cubic ordered Mg₀.₁₂₅Zn₀.₈₇₅Se [F4̄3m], Ta dopant on a Zn site (Ta_Zn), an ordered alloy, on the 4b site with 4 Se neighbours at a mean 2.47 Å / r2SCAN with HSE06 band edges (remark: a further charge may be stable) / most positive stable charge 3 e / q_min (lowest stable charge state) 0.00 e
copper dialuminide [I4/mcm, #140], Cl randomly substituted for Al, 18% of Al sites, equivalent to 11.9 per 100 total lattice sites / DFT-PBEsol (remark: the lattice partly rebuilt itself on relaxing; a cell changed shape, which a film might not allow) / smallest nearest-neighbour separation between chlorine atoms 2.90 Å / minimum Cl–Cu nearest-neighbor distance 2.17 Å / minimum Cl–Al nearest-neighbor distance 2.23 Å / smallest nearest-neighbour separation between copper atoms 2.35 Å / minimum Cu–Al nearest-neighbor distance 2.37 Å / smallest nearest-neighbour separation between aluminum atoms 2.52 Å
CN* on SiCl-precovered Ni-terminated δ-Ni₂Si(100) (cell axes ordered b < a < c, 8.6 SiCl per nm²), 1.05 nm² cell / rev-vdW-DF2 (remark: the layer has a lower arrangement that the search missed) / nearest-neighbour C_ads–Ni_surf distance 1.82 Å / nearest-neighbour N_ads–Ni_surf distance 2.01 Å / C-N bond length of the adsorbed species 1.19 Å
HfO₂, tetragonal, S.G. P42/nmc, cation sites 6.25% Ba and 12.5% Nb, stress-free, one quasi-random Hf26Nb4Ba2O64 cell / DFT (LDA) (remark: not checked against measurements; the tetragonal cell is distorted, and is tetragonal only on average; the cell is held, and may deform if free) / mean electronic dielectric constant 5.28
Ru(0001), with a full layer of H in fcc hollows, C atom (in a molecule with no bond to the surface; bonded to H and 2 C; one of 4 alike) of intact adsorbed benzotriazole, coverage 0.99 per nm² / r2SCAN+rVV10 / interatomic distance between bonded C and H atoms 1.08 Å / min. C-C bond distance 1.38 Å / max. C-C bond distance 1.40 Å / height relative to the topmost heavy atom of the surface before adsorption 3.8 Å
La_i in amorphous ZrB₂, relaxed from the largest voids, mean over sites / DFT-r2SCAN (remark: a learned potential made the glass) / q_Bader(La) at the lowest-barrier saddle point 0.97 e / Bader volume of La at the transition state of the easiest hop 20.2 Å3 / magnetic moment of La at the saddle point of the lowest-barrier hop 0 Bohr magnetons / shortest interatomic distance to La at the saddle point of the minimum-barrier jump 2.50 Å
monoclinic Ga1 In1 O4 Zn1 [P2/m], Zn–vacancy complex (Zn_Ga–V_Ga), with its cations ordered, net spin 3 μB at charge +1 and 2 μB at charge 0, in a metastable form at charge +1 / DFT-r2SCAN (remark: the same atoms are lower as another defect; one charge would lose its carrier to a band; from an extrapolated curve; such values missed their lab check) / relaxation energy in charge state +1, from the equilibrium geometry of charge state 0 0.35 eV
the reactant complex of the gas-phase abstraction YCl3 + SiCl3 → YCl2 + SiCl4, doublet / PBE0-D3(BJ)//ωB97X-D3(BJ) (remark: not checked against measurements) / relative enthalpy at 298 K (vs. separated reactants) -67.5 kJ/mol